First-principles data

bare Ru(0001), ordered monolayer of the phosphonic acid C6H7O3P (R-PO(OH)2 → RPO3H* + ½ H2, R = phenyl), 4.54 molecules per nm², 2 per cell
functional: rev-vdW-DF2
remark: this kind of calculation missed its lab check; such changes were mostly too negative
WF shift vs. uncoated substrate: -2.79 eV

reaction SiCl3(NH2)(g) + e⁻ → SiCl3⁻(g) + NH2(g)
functional: r2SCAN-D4//ωB97X-D3(BJ)
remark: not checked against measurements
thermodynamic threshold energy at 0 K: 1.67 eV